Computed values

rhombohedral In2PSb (space group R3m), neutral Sb interstitial (Sb_i), pure-element reservoirs, 28-atom supercell | PBEsol | defect formation enthalpy ΔH_f 2.34 eV
HfNCl (space group Pmmn), neutral N vacancy, 24-atom cell, from the pure elements | LDA (remark: doubtful: it includes the strain energy of another functional's geometry) | defect formation enthalpy ΔH_f 5.39 eV
tetragonal GeHfO8TiZr (space group I-4), neutral Li interstitial (Li_i), pure-element reservoirs, 24-atom supercell | PBE (remark: doubtful: it includes the strain energy of another functional's geometry) | defect formation enthalpy ΔH_f 0.79 eV
CaAg2P2 (space group I4/mmm), neutral Ca-on-Ag antisite, 25-atom cell, from the pure elements | PET-MAD-S 1.6 (machine-learned potential) | defect formation enthalpy ΔH_f -1.12 eV